DFT results

[DFT (PBEsol)] Hf2ZrNbO8 (space group Amm2), neutral O vacancy (site 4 of 6), 24-atom cell: mean outward relaxation of the nearest neighbours around the defect = -0.054 Å, maximum atomic displacement in the host lattice = 0.376 Å
[DFT (PBE)] MgAu₂SiO₄ (space group P-3m1, no. 164), point defect V_Mg×, 32-atom supercell: mean outward relaxation of the nearest neighbours around the defect = 0.024 Å, maximum atomic displacement in the host lattice = 0.058 Å
[DFT (PBE)] MgCd₃HgTe₅ (space group Imm2, no. 44), point defect V_Cd× (site 2 of 3), 30-atom supercell: mean outward relaxation of the nearest neighbours around the defect = -0.171 Å, maximum atomic displacement in the host lattice = 0.178 Å
[PBE+D3(BJ)] HfTaS2Se2 (space group Pm), neutral S vacancy (next to 1 Hf and 2 Ta), 24-atom cell: mean outward relaxation of the nearest neighbours around the defect = 0.413 Å, maximum atomic displacement in the host lattice = 0.448 Å
[DFT (PBE)] 3R-AgNiO2 (space group R-3m), neutral Ag vacancy, 28-atom cell: mean outward relaxation of the nearest neighbours around the defect = 0.087 Å, maximum atomic displacement in the host lattice = 0.087 Å
[PBE+D3(BJ)] WMo₃S₃Se₅ (space group P3m1, no. 156), point defect V_S× (site 1 of 3), 36-atom supercell: mean outward relaxation of the nearest neighbours around the defect = 0.008 Å, maximum atomic displacement in the host lattice = 0.092 Å
[DFT (PBE)] CuPt-ordered InGaSb₂, point defect Ga_Sb× (next to 1 Ga and 3 In), 28-atom supercell: mean outward relaxation of the nearest neighbours around the defect = -0.155 Å, maximum atomic displacement in the host lattice = 0.199 Å
[r2SCAN meta-GGA] B20 CoSi, point defect V_Co×, 32-atom supercell: mean outward relaxation of the nearest neighbours around the defect = -0.031 Å, maximum atomic displacement in the host lattice = 0.095 Å